DFT results

ωB97M-V/SMD//B3LYP-D4 with no outer waters gives [NiF(OH)(H₂O)₄] in aqueous solution (octahedral, triplet) a Wiberg bond order from Ni to F of 0.19, a Wiberg bond order from Ni to hydroxide of 0.26 and a Wiberg bond order from Ni to water of 0.14.